First-principles data

W3Nb5 [P4/mmm], (110)-oriented surface by DFT (r2SCAN) -> work function 4.60 eV
tungsten aluminum boride MAB phase, (111)-oriented surface by DFT (r2SCAN) -> work function 4.41 eV
Sc5GaS4 [I4/m], (310) surface by DFT (r2SCAN) -> work function 3.26 eV
SnZrSe4 [P2/m], (001)-oriented surface by DFT (r2SCAN) -> work function 6.16 eV
Fe5GeB2 [I4/mcm], (102)-oriented surface by r²SCAN+rVV10 -> work function 4.70 eV
Ni3Nb [Pmmn], (021)-oriented surface, spin-unpolarized by DFT (r2SCAN) -> work function 4.65 eV
Al2Ti3O [P4132], (310)-oriented surface by DFT (r2SCAN) -> work function 4.04 eV
ZnCd2Ba6 [Fmmm], (153)-oriented surface by DFT (r2SCAN) -> work function 2.40 eV
Y2B4C [Pbam], (021) surface by DFT (r2SCAN) -> work function 3.48 eV
Tb5Ni2Sb [I4/mcm], (001) surface, no spin by r²SCAN+rVV10 -> work function 3.86 eV
Al3Zn [Pm-3m], (311)-oriented surface by DFT (r2SCAN) -> work function 4.33 eV
Sn2InNi3 [P6/mmm], (0001)-oriented surface, spin-unpolarized by DFT (r2SCAN) -> work function 4.65 eV